First-principles data

When the reaction [C4H9S]* + Hf(NMe2)4 → NMe2* + [C4H9S]Hf(NMe2)3 (Hf(NMe2)4 = tetrakis(dimethylamido)hafnium) at a full inhibitor layer of butanethiol (bound by BuSH + OH* → C4H9S* + H2O; 3.8 per nm²) on amorphous RuO$_{2}$ film on Ru(0001) bearing 3.8 OH/nm² (model of the native oxide on Ru) (1.57 nm² cell, gas at 10 Pa) is calculated with transition-state theory on r²SCAN+rVV10 (remark: not checked against measurements; from a constrained structure, not a true saddle; its electronic state is in doubt; one patch of a glass that a learned potential made; the separated products may be too high; with estimated vibrations), the log10 of the net rate per site in s⁻¹, ignoring competing reactions (150 °C) is -13.7, the log10 of the net rate per site in s⁻¹, ignoring competing reactions (250 °C) is -12.1 and the log10 of the net rate per site in s⁻¹, ignoring competing reactions (350 °C) is -11.0.
When the reaction GaMe3 → GaMe2* + Me* (GaMe3 = trimethylgallium) at a full inhibitor layer of aniline (bound by aniline → C6H6N* + ½ H2; 4.5 per nm²) on bare TiN(100) slab (1.78 nm² cell, gas at 10 Pa) is calculated with transition-state theory on rev-vdW-DF2//r²SCAN+rVV10 (remark: not checked against measurements; from a constrained structure, not a true saddle; the product can fall back, so it assumes a further step that takes 1 s; with estimated vibrations), the log10 of the net rate per site in s⁻¹, ignoring competing reactions (150 °C) is -32.8, the log10 of the net rate per site in s⁻¹, ignoring competing reactions (250 °C) is -29.4 and the log10 of the net rate per site in s⁻¹, ignoring competing reactions (350 °C) is -27.1.
We ran transition-state theory on optB88-vdW//r²SCAN+rVV10 on the reaction C8H11O3Si* + H2O → C8H12O3Si + OH* at a full inhibitor layer of trimethoxy(phenyl)silane (bound by SiPh(OMe)3 + H* → SiC8H11O2* + CH4O; 2.5 per nm²) on OH-terminated amorphous HfO$_{2}$ (6.7 OH nm⁻²) (1.19 nm² cell, gas at 10 Pa) (remark: r2SCAN+rVV10 missed its lab check on layers' densities and losses; a higher saddle may lie on the way; an unconfirmed saddle; one patch of a glass that a learned potential made; the loss may only thin the layer; with estimated vibrations) and found that its log10 of the net rate per site in s⁻¹, ignoring competing reactions (150 °C) is -4.7, its log10 of the net rate per site in s⁻¹, ignoring competing reactions (250 °C) is -3.6, its log10 of the net rate per site in s⁻¹, ignoring competing reactions (350 °C) is -2.9 and its log10 of the net rate per site in s⁻¹, ignoring competing reactions (450 °C) is -2.3.
We ran transition-state theory on optB88-vdW//r²SCAN+rVV10 on the reaction [C4H9S]* + SiH2(NEt2)2 → NEt2* + [C4H9S]SiH2(NEt2) (SiH2(NEt2)2 = bis(diethylamino)silane) at a full inhibitor layer of butanethiol (bound by BuSH → C4H9S* + ½ H2; 6.1 per nm²) on clean (111) facet of Cu (1.48 nm² cell, gas at 10 Pa) (remark: not checked against measurements; a surface atom is drawn up, over an unknown barrier; from a constrained structure, not a true saddle; the final products' energy is unknown; with estimated vibrations) and found that its log10 of the net rate per site in s⁻¹, ignoring competing reactions (150 °C) is -30.7, its log10 of the net rate per site in s⁻¹, ignoring competing reactions (250 °C) is -25.4 and its log10 of the net rate per site in s⁻¹, ignoring competing reactions (350 °C) is -21.7.
We ran transition-state theory on optB88-vdW//r²SCAN+rVV10 on the reaction SiH(NMe2)3 → SiH(NMe2)2* + NMe2* (SiH(NMe2)3 = tris(dimethylamino)silane) at a full inhibitor layer of butanethiol (bound by BuSH → C4H9S* + ½ H2; 6.1 per nm²), less one molecule per cell, on clean (110) facet of W (1.48 nm² cell, gas at 10 Pa) (remark: not checked against measurements; from a constrained structure, not a true saddle; the final products' energy is unknown; the inhibitors move aside, over an unknown barrier; the reference layer relaxed to a lower form; with estimated vibrations) and found that its log10 of the net rate per site in s⁻¹, ignoring competing reactions (150 °C) is -55.7, its log10 of the net rate per site in s⁻¹, ignoring competing reactions (250 °C) is -45.9 and its log10 of the net rate per site in s⁻¹, ignoring competing reactions (350 °C) is -39.1.
When the reaction O-H* + Ru(acac)3 → O-Ru(acac)2* + Hacac (Ru(acac)3 = tris(acetylacetonato)ruthenium) on m-ZrO$_{2}$(-111) hydroxylated with 4.5 bridging OH nm⁻² (1.33 nm² cell, gas at 10 Pa) is calculated with transition-state theory on rev-vdW-DF2//r²SCAN+rVV10 (remark: this method missed its lab check on sticking probabilities; a lower, reacted state exists; an upper limit; crowded by its periodic images), the log10 of the net rate per site in s⁻¹, ignoring competing reactions (150 °C) is -3.8, the log10 of the net rate per site in s⁻¹, ignoring competing reactions (250 °C) is -3.9, the log10 of the net rate per site in s⁻¹, ignoring competing reactions (350 °C) is -4.0 and the log10 of the net rate per site in s⁻¹, ignoring competing reactions (450 °C) is -4.0.
We ran transition-state theory on HSE06-D3(BJ)//r²SCAN+rVV10 on the reaction Ru(tmm)(CO)3 → Ru(tmm)(CO)2* + CO (Ru(tmm)(CO)3 = tricarbonyl(trimethylenemethane)ruthenium) at a full inhibitor layer of (dimethylamino)trimethylsilane (bound by SiMe3(NMe2) + H* → SiC3H9* + C2H7N; 2.5 per nm²), less one molecule per cell, on α-cristobalite SiO2(101) with 4.9 single silanols per nm² (1.63 nm² cell, gas at 10 Pa) (remark: not checked against measurements; with estimated vibrations) and found that its log10 of the net rate per site in s⁻¹, ignoring competing reactions (150 °C) is -14.5, its log10 of the net rate per site in s⁻¹, ignoring competing reactions (250 °C) is -11.8 and its log10 of the net rate per site in s⁻¹, ignoring competing reactions (350 °C) is -9.8.
When the reaction RuCp2 → Ru(C5H5)* + C5H5* (RuCp2 = bis(cyclopentadienyl)ruthenium) on amorphous InGaZnO4 with 6.9 OH per nm² (1.16 nm² cell, gas at 10 Pa) is calculated with transition-state theory on optB88-vdW//r²SCAN+rVV10 (remark: r2SCAN+rVV10 missed its lab check on sticking probabilities; one patch of a glass that a learned potential made; other bonds change too; the product can fall back, so it assumes a further step that takes 1 s; the saddle may be that of another motion; the slab has a lower form; with estimated vibrations), the log10 of the net rate per site in s⁻¹, ignoring competing reactions (150 °C) is -24.3, the log10 of the net rate per site in s⁻¹, ignoring competing reactions (250 °C) is -22.2, the log10 of the net rate per site in s⁻¹, ignoring competing reactions (350 °C) is -20.9 and the log10 of the net rate per site in s⁻¹, ignoring competing reactions (450 °C) is -19.9.
We ran transition-state theory on r²SCAN+rVV10 on the reaction O-H* + MoCl5 → O-MoCl4* + HCl at a full inhibitor layer of octylphosphonic acid (bound by OctPO3H2 → OctPO3H2*; 4.5 per nm²), less one molecule per cell, on OH-terminated amorphous Al$_{2}$O$_{3}$ (7.2 OH nm⁻²) (1.11 nm² cell, gas at 10 Pa) (remark: not checked against measurements; a product has no bond to the surface, and might desorb; a surface atom is drawn up, over an unknown barrier; from a constrained structure, not a true saddle; one patch of a glass that a learned potential made; the reference layer relaxed to a lower form; the slab has a lower form; the true top may be higher; with estimated vibrations) and found that its log10 of the net rate per site in s⁻¹, ignoring competing reactions (250 °C) is -4.3, its log10 of the net rate per site in s⁻¹, ignoring competing reactions (400 °C) is -3.9 and its log10 of the net rate per site in s⁻¹, ignoring competing reactions (550 °C) is -3.6.
When the reaction [C6H4FN]H* + Ru(EtCp)2 → [C6H4FN]Ru(EtCp)* + EtCpH (Ru(EtCp)2 = bis(ethylcyclopentadienyl)ruthenium) at a full inhibitor layer of FC6H4NH2 (bound by FC6H4NH2 → C6H5NF* + ½ H2; 2.5 per nm²) on clean (0001) facet of Ru (1.57 nm² cell, gas at 10 Pa) is calculated with transition-state theory on r²SCAN+rVV10 (remark: not checked against measurements; with estimated vibrations), the log10 of the net rate per site in s⁻¹, ignoring competing reactions (150 °C) is -22.3, the log10 of the net rate per site in s⁻¹, ignoring competing reactions (250 °C) is -18.3 and the log10 of the net rate per site in s⁻¹, ignoring competing reactions (350 °C) is -15.6.
We ran transition-state theory on optB88-vdW//r²SCAN+rVV10 on the reaction [C3H9O3Si]* + Ru(tmm)(CO)3 → [C3H9O3Si]Ru(tmm)(CO)2* + CO (Ru(tmm)(CO)3 = tricarbonyl(trimethylenemethane)ruthenium) at a full inhibitor layer of trimethoxy(propyl)silane (bound by Si(nPr)(OMe)3 → SiC6H15O3* + ½ H2; 1.4 per nm²) on clean (0001) facet of Co (1.47 nm² cell, gas at 10 Pa) (remark: not checked against measurements; an upper limit; from a constrained structure, not a true saddle; the final products' energy is unknown; the true top may be higher; with estimated vibrations) and found that its log10 of the net rate per site in s⁻¹, ignoring competing reactions (150 °C) is -21.0, its log10 of the net rate per site in s⁻¹, ignoring competing reactions (250 °C) is -17.2 and its log10 of the net rate per site in s⁻¹, ignoring competing reactions (350 °C) is -14.6.
We ran transition-state theory on optB88-vdW//r²SCAN+rVV10 on the reaction MoO2Cl2 → MoO2Cl* + Cl* (opening one of the surface's Si-Ge bonds) on H-terminated Si$_{0.5}$Ge$_{0.5}$(100)-(2×1) (one H per dimer atom) (1.22 nm² cell, gas at 10 Pa) (remark: r2SCAN+rVV10 missed its lab check on sticking probabilities; one random arrangement of the alloy; the product can fall back, so it assumes a further step that takes 1 s; with estimated vibrations) and found that its log10 of the net rate per site in s⁻¹, ignoring competing reactions (150 °C) is -12.0, its log10 of the net rate per site in s⁻¹, ignoring competing reactions (250 °C) is -11.3, its log10 of the net rate per site in s⁻¹, ignoring competing reactions (350 °C) is -11.6 and its log10 of the net rate per site in s⁻¹, ignoring competing reactions (450 °C) is -11.9.
We ran transition-state theory on r²SCAN+rVV10 on the reaction O-H* + Mo(MeCp)(CO)2(NO) → O-Mo(CO)2(NO)* + MeCpH (Mo(MeCp)(CO)2(NO) = dicarbonyl(methylcyclopentadienyl)(nitrosyl)molybdenum) on amorphous MoO3 with 4.1 OH per nm² (a model of molybdenum's native oxide) (1.46 nm² cell, gas at 10 Pa) (remark: this method missed its lab check on sticking probabilities; a higher saddle may lie on the way; a lower path may exist; a spin crossing wasn't calculated; a structure isn't fully relaxed; one patch of a glass that a learned potential made; with estimated vibrations) and found that its log10 of the net rate per site in s⁻¹, ignoring competing reactions (150 °C) is -4.2, its log10 of the net rate per site in s⁻¹, ignoring competing reactions (250 °C) is -3.9, its log10 of the net rate per site in s⁻¹, ignoring competing reactions (350 °C) is -3.7 and its log10 of the net rate per site in s⁻¹, ignoring competing reactions (450 °C) is -3.5.